DFT results

Compound	Space group	Method	Lattice vibrational free energy at 50 K [meV/atom]	Lattice vibrational free energy at 100 K [meV/atom]	Lattice vibrational free energy at 200 K [meV/atom]	Lattice vibrational free energy at 298 K [meV/atom]	Lattice vibrational free energy at 600 K [meV/atom]	Lattice vibrational free energy at 1000 K [meV/atom]
Ba8Te4Se3S	R-3m	r²SCAN+rVV10	16	8	-23	-66	-243	-537
SrLa2SnO6	R-3, no. 148	r2SCAN	52	50	37	16	-88	-283
KCdAu3(CN)6	P312, no. 149	r2SCAN	85	80	62	36	-79	-285
YAlTe2	Pm, no. 6	r²SCAN+rVV10	25	20	-3	-37	-186	-442